r2SCAN gives Zn16AgY2 in R3m, #160 a mean Bader basin volume (Y) of 16.4 Å³, a mean Bader basin volume (Ag) of 18.7 Å³ and a mean Bader basin volume (Zn) of 15.3 Å³.
r2SCAN+rVV10 gives C4H14Cl2N2S2Te in P-1, #2 a theoretical band gap of 2.9 eV.
r2SCAN predicts that Ga4IrRhSc2 in Amm2, #38 has a states at the Fermi level of 0.56 per eV per atom.
r2SCAN predicts that Pt2GaSn in P21/m has a plasma frequency of 6.55 eV, a rms Fermi velocity of 9.90 ×10⁵ m/s, a resistivity times mean free path of 11.8 ×10⁻¹⁶ Ω m², a lowest plasma frequency of 5.43 eV, a highest plasma frequency of 7.56 eV and a resistivity times mean free path along best axis of 9.09 ×10⁻¹⁶ Ω m².
r2SCAN predicts that RhLa2Si2 in C2/m, #12 has an energy of formation of -0.9 eV per atom.
r2SCAN+U predicts that CsCrPuO6 in Imma has a spin polarisation of current of 100 %.
r2SCAN gives Co2NbB in P21/c, #14 an electrons per atom (filled shells, Nb 4d) of 4.2, a band centre from the Fermi level (filled shells, Nb 4d) of -3.03 eV, an electrons per atom (filled shells, Co 3d) of 7.8, a band centre from the Fermi level (filled shells, Co 3d) of -2.47 eV, an electrons per atom (filled shells, B 2p) of 2.7 and a band centre from the Fermi level (filled shells, B 2p) of -4.15 eV.
r2SCAN gives Ga3Rh2Y3 in Cmcm, #63 an absorption of a small sphere in water (400 to 700 nm) of 20 μm²/μm³ and an absorption of a small sphere in water (700 to 1350 nm) of 6.1 μm²/μm³.
r2SCAN gives VLiN2 in Pna21, #33 a field gradient Vzz (Li) of -0.05 ×10²¹ V/m², a field gradient's asymmetry (Li) of 0.63, a quadrupole coupling size (Li) of 0.049 MHz, a highest NQR line (Li) of 0.026 MHz, a field gradient Vzz (V) of -1.85 ×10²¹ V/m² and a field gradient's asymmetry (V) of 0.85.
r2SCAN gives GaGdRb2Si4O12 in C2/c, #15 a largest spin moment within a sphere of 6.85 μB and a best other order less best altermagnet of 0.0 meV per magnetic atom.
r2SCAN predicts that GaAu5Mg2 in I4/mmm, #139 has an electrons per atom (filled shells, Au 5d) of 9.7, a band centre from the Fermi level (filled shells, Au 5d) of -4.96 eV, an electrons per atom (filled shells, Ga 4s) of 1.5, a band centre from the Fermi level (filled shells, Ga 4s) of -6.53 eV, an electrons per atom (filled shells, Ga 4p) of 2.8 and a band centre from the Fermi level (filled shells, Ga 4p) of -3.99 eV.
r2SCAN+rVV10 shifted to the HSE06 gap predicts that C12H10Br2O3 in P-1 has a refractive index at 589 nm (at 27° from a) of 1.64, a refractive index at 589 nm (at 40° from c) of 1.76 and a refractive index at 589 nm (at 46° from b) of 1.92.